DFT results

| Formula | System | Functional | Remark | Migration barrier over 10 Å from the lowest-energy site [eV] |
|---|---|---|---|---|
| interstitially incorporated Ge in amorphous Ta3N5 | in charge state +4, mean value across supercells | DD-PBE0 on r²SCAN geometries | not checked against measurements; a learned potential made the glass; a lower path may be missing | 4.66 |
| interstitially incorporated Ir in amorphous Al2SiO5 | in charge state +1, mean value across supercells | PBEsol on r²SCAN geometries | not checked against measurements; a learned potential made the glass; a saddle is unconfirmed | 2.69 |
| extra Ag atom in organosilicate glass (SiCOH) with one methyl group to three Si | in charge state 0, mean value across supercells | DD-PBE0 on r²SCAN geometries | not checked against measurements; the glass is a bond-switching model; a lower path may be missing | 0.53 |